{"formula": "Cp adsorbed on Mo/Si-terminated tetragonal MoSi2(110)", "xc": "rev-vdW-DF2", "net Bader charge on the adsorbate [e]": -1.42, "work function change on adsorption (one adsorbate per 1.25 nm²) [eV]": -0.46, "highest harmonic wavenumber of the adsorbate [cm-1]": 3121}
{"formula": "ordered Hf0.5Zr0.5O2", "sg": "Pc", "case": "Al_Zr-C_O complex, polar orthorhombic phase, Hf and Zr in alternate (001) planes, charge 0, spin 1/2, on the O site with 1 Hf and 2 Zr at a mean 2.11 Å, about C1 symmetry, nucleus: Hf with 7 O at 2.03 to 2.84 Å and 1 C at 2.31 Å, 2.31 Å from the atom with the most spin", "xc": "r²SCAN on HSE06 geometries", "net spin on the atom (in its Voronoi cell) [electrons]": -0.004}
{"formula": "O_i in a-InGaZnO4", "case": "at a site where it rests at charge 0 as a peroxide ion, with O bonded to Ga at 1.87 Å, Zn at 2.24 Å, and O bonded to Zn at 2.02 Å, Zn at 2.17 Å, In at 2.31 Å, Fermi level at the conduction band minimum, against ½O2", "xc": "HSE06 (relaxed in HSE06)", "remark": "a learned potential made the glass; not checked against measurements, and a related check on crystals missed; one site in one model; includes a lasting rearrangement of the glass", "formation energy (charge 0) [eV]": 1.05}
{"formula": "bare Cu(111)", "case": "reaction Cl* + SiH3* → SiH3Cl (ligand's removal by a reducing agent's fragment; following SiH3Cl → SiH3* + Cl*; the grafted Si is bonded to three Cu of the surface), 0.88 nm² cell", "xc": "rev-vdW-DF2//r²SCAN+rVV10", "remark": "not checked against measurements; a lower path may exist", "activation barrier [eV]": 0.89, "reverse barrier (from the adsorbed products) [eV]": 0.34}
{"formula": "amorphous indium-gallium oxide (1:5 In:Ga)", "case": "O atom (neighbours Ga at 1.82 Å (which has 4 O), Ga at 1.85 Å (4 O), Ga at 1.91 Å (4 O); 2.44 Å from the defect) at an O vacancy (charge +2; the missing O was bonded to 3 Ga; nearest metals Ga at 2.1 Å, Ga at 2.4 Å, Ga at 3.0 Å, Ga at 3.1 Å and Ga at 3.6 Å), 1 eV broadening, energy scale calibrated to ZnO's measured peak", "xc": "r²SCAN with half a core hole", "remark": "such values missed their lab check; a learned potential made the glass; includes a lasting rearrangement of the glass", "onset of the O K-edge absorption (where the cross-section reaches 0.25 Mb) [eV]": 533.16, "centroid of the O K-edge absorption (over 528 to 548 eV) [eV]": 539.38, "peak energy of the O K-edge absorption (1st of 2 peaks) [eV]": 535.5, "peak energy of the O K-edge absorption (2nd of 2 peaks) [eV]": 538.4}
{"formula": "polar orthorhombic (Pca21) Hf0.5Zr0.5O2 with Sn on 6.25% of the cation sites", "case": "(111) film at 0% biaxial strain, one quasi-random Hf15Zr15Sn2O64 cell, uniform polarization reversal with oxygen crossing the cation planes, through Pbcm", "xc": "r²SCAN+rVV10", "mean travel of the anions relative to the cations [Å]": 0.706, "effective charge of an anion over its travel [e]": -2.04}
{"formula": "an O vacancy near the interface of SiO2 on the polar faces of GaN", "case": "3.0 Å into the amorphous SiO2 from interface 1, the Ga face, (0001), of GaN against SiO2, total charge 0, reaction: among the atoms of Si-Si + HF, a step that breaks Ga-F, Si-Si and O-H and forms Ga-H, Si-F and Si-F", "xc": "RPBE", "remark": "one path at one site in one model; a more direct path may be much lower; more than one step, with one saddle converged; not checked against measurements", "forward barrier [eV]": 1.21, "reverse barrier [eV]": 2.17}
{"formula": "amorphous Ta2O5 with a surface OH density of 4.7 nm⁻²", "case": "N atom (in C7H12NOZr; bonded to 2 C and Zr) of the adsorbed product of the step O-Zr(C5H5)(NMe2)2* + H2O → O-Zr(C5H5)(NMe2)(OH)* + HNMe2 (earlier: ZrCp(NMe2)3 binds at O-H and loses NMe2 as HNMe2), coverage 0.79 per nm²", "xc": "r²SCAN ΔSCF on r²SCAN+rVV10 geometries", "remark": "not checked against measurements; one small patch, and a learned potential made the glass; the surface is metastable, as it has a lower form; the product may have lower forms", "core-level N 1s binding-energy shift (relative to N bonded to 2 C and Zr in gaseous ZrCp(NMe2)3, a mean over 3 such atoms) [eV]": -0.18, "initial-state part of the N 1s shift (relative to N bonded to 2 C and Zr in gaseous ZrCp(NMe2)3, a mean over 3 such atoms) [eV]": 0.65, "final-state (screening) part of the N 1s shift (relative to N bonded to 2 C and Zr in gaseous ZrCp(NMe2)3, a mean over 3 such atoms) [eV]": -0.83}
{"formula": "centrosymmetric tetragonal P42/nmc Hf0.5Zr0.5O2 with S on 1.56% of the anion positions", "case": "stress-free, one quasi-random Hf16Zr16O63S cell", "xc": "r²SCAN+rVV10", "remark": "not checked against measurements", "calculated band gap (counting any defect levels) [eV]": 4.1}
{"formula": "near-interface Si dangling bond (two C and one O back-bonds) at SiO2/3C-SiC(001)", "case": "0.8 Å into the 3C-SiC from interface 1", "xc": "r2SCAN", "remark": "one site in one model; shallow levels aren't counted", "stable charge with the Fermi level at the VBM of 3C-SiC [e]": 1, "stable charge with the Fermi level at the CBM of 3C-SiC [e]": 0.00}
{"formula": "Al(MeCp)(CH3) adsorbed on Al-terminated D023-ZrAl3(110)", "xc": "rev-vdW-DF2", "remark": "some starts fell apart, so it may be short-lived", "net Bader charge on the adsorbate [e]": -0.46, "work function change on adsorption (one adsorbate per 1.47 nm²) [eV]": -0.33, "highest harmonic wavenumber of the adsorbate [cm-1]": 3120}
{"formula": "the aqueous equilibrium [Zn(H2PO4)2(H2O)3] + H2PO4⁻ ⇌ [Zn(H2PO4)3(H2O)3]⁻", "case": "ligand, in any protonation state: phosphate", "xc": "PBE0-D3(BJ)/SMD//B3LYP-D4 with no outer waters", "remark": "the same calculation in ωB97M-V/SMD missed its lab check; the method's mean absolute error on like measurements is 10.0 log units", "log10 of the binding constant at 25 °C": 3.4}
{"formula": "amorphous indium-zinc oxide (2:1 In:Zn)", "case": "O atom (bonded to 4 In at 2.13 to 2.26 Å), defect-free, quenched sample 3", "xc": "HSE06 on r²SCAN geometries", "remark": "such values missed their lab check; a learned potential made the glass", "quadrupole coupling C_Q of ¹⁷O [MHz]": -3.12}
{"formula": "Mo(110) with no preadsorbed species", "case": "band of the rock of CH3 bonded to Ga (the lower in wavenumber of 2 such; one mode per cell) at the reacting site after the step GaMe3 → GaMe2* + Me*, 1.1 nm² cell", "xc": "PBEsol", "remark": "such values missed their lab check in r2SCAN+rVV10; the product may have lower forms", "harmonic wavenumber [cm-1]": 668}
{"formula": "β-silicon nitride", "case": "Al_Si-H_i complex, net spin 0 μB at charge 0 and 1 μB at charge -1, in a metastable form at charge -1", "xc": "HSE06", "remark": "one charge is never the lowest (negative U); such energies were too low in their lab check", "vertical photoionization energy (electron release from charge -1) [eV]": 1.87, "vertical emission energy if radiative (hole capture at charge -1) [eV]": 3.90}
{"formula": "W diffusion along the coincidence interface of Ru(0001) with bcc Ta(110)", "case": "matched at 6:5 surface cells, rotated by 19.5°, Ta strained by 0.2% and -1.8%", "xc": "r2SCAN", "remark": "this method missed its lab check; an idealized interface", "energy of the substitutional W above the most stable state of W there [eV]": 0.00}